{"formula": "LiBiF6", "sg": "R-3", "case": "neutral Li vacancy, 32-atom cell", "xc": "DFT (LDA)", "net spin moment of the cell [μB]": 0.999, "largest spin moment on one atom [μB]": 0.103}
{"formula": "Ba3Hf2TiO9", "sg": "P-3m1, trigonal", "case": "neutral V(Ba) center (site 1 of 2), cell size N_atoms = 30", "xc": "DFT-PBEsol", "remark": "doubtful: the moment doesn't fit the electron count, so bands are partly filled on this k-mesh", "net spin moment of the cell [μB]": 1.392, "largest spin moment on one atom [μB]": 0.209}
{"formula": "La3CuGeSe7", "sg": "P63", "case": "neutral Cu-on-Se antisite (site 1 of 3), 24-atom cell", "xc": "r²SCANh", "net spin moment of the cell [μB]": 1, "largest spin moment on one atom [μB]": 0.093}
{"formula": "In2GaAlO6", "sg": "P-6m2, hexagonal", "case": "Hg(Al) center, substituted fraction x = 1/4", "xc": "DFT-PBE", "remark": "doubtful: the moment doesn't fit the electron count, so bands are partly filled on this k-mesh", "net spin moment of the cell [μB]": 0.876, "largest spin moment on one atom [μB]": 0.181}
{"formula": "ScAgO2", "sg": "P63/mmc, hexagonal", "case": "Mg(Ag) center, 12.5% Mg doping", "xc": "DFT-PBE", "remark": "doubtful: the moment doesn't fit the electron count, so bands are partly filled on this k-mesh", "net spin moment of the cell [μB]": 0.810, "largest spin moment on one atom [μB]": 0.030}
{"formula": "GeSi2N4", "sg": "Cc, monoclinic", "case": "C(N) center (site 4 of 4), substituted fraction x = 1/16", "xc": "DFT-PBE", "net spin moment of the cell [μB]": 1, "largest spin moment on one atom [μB]": 0.340}
{"formula": "beta-H2CdO2", "case": "Ag(Cd) center, 25% Ag doping", "xc": "r²SCAN+rVV10", "net spin moment of the cell [μB]": 1, "largest spin moment on one atom [μB]": 0.488}
{"formula": "HfSi5N8", "sg": "I-4, tetragonal", "case": "neutral V(N) center (next to 3 Si), cell size N_atoms = 28", "xc": "revTPSS", "net spin moment of the cell [μB]": 1.001, "largest spin moment on one atom [μB]": 0.189}
{"formula": "WMoS4", "case": "vanadium at the molybdenum position in a sheet, in-plane strain εxx = εyy = +2%, 25% V", "xc": "DFT-PBE", "remark": "doubtful: the moment doesn't fit the electron count, so bands are partly filled on this k-mesh", "net spin moment of the cell [μB]": 0.500, "largest spin moment on one atom [μB]": 0.260}
{"formula": "MgV2O6", "sg": "Amm2, orthorhombic", "case": "neutral v(O) center (1-fold site), cell size N_atoms = 36", "xc": "DFT-PBEsol", "net spin moment of the cell [μB]": 1.911}
{"formula": "beta-Si3N4", "sg": "P63/m", "case": "In substituting for Si, 8.33% In", "xc": "DFT-PBEsol", "remark": "doubtful", "net spin moment of the cell [μB]": 0.324, "largest spin moment on one atom [μB]": 0.112}
{"formula": "6H-SiC", "sg": "P63mc", "case": "neutral Cu interstitial, 48-atom cell", "xc": "DFT-PBE", "remark": "doubtful", "net spin moment of the cell [μB]": 0.248, "largest spin moment on one atom [μB]": 0.012}
{"formula": "Ba2AlTaO6", "sg": "P4/mmm, tetragonal", "case": "neutral V(Ta) center, cell size N_atoms = 40", "xc": "DFT-PBEsol", "net spin moment of the cell [μB]": 5, "largest spin moment on one atom [μB]": 0.467}
{"formula": "alpha-BeCl2", "case": "Te(Cl) center, 12.5% Te doping", "xc": "rev-vdW-DF2", "net spin moment of the cell [μB]": 1, "largest spin moment on one atom [μB]": 0.453}
{"formula": "SnGe2O6", "sg": "C2/c", "case": "Ga substituting for Sn, 1 in 4", "xc": "DFT-PBEsol", "net spin moment of the cell [μB]": 1, "largest spin moment on one atom [μB]": 0.174}
{"formula": "SiGe2N4", "sg": "P1, triclinic", "case": "Al(Ge) center (site 6 of 8), substituted fraction x = 1/8", "xc": "DFT-PBE", "remark": "doubtful: the moment doesn't fit the electron count, so bands are partly filled on this k-mesh", "net spin moment of the cell [μB]": 0.501, "largest spin moment on one atom [μB]": 0.114}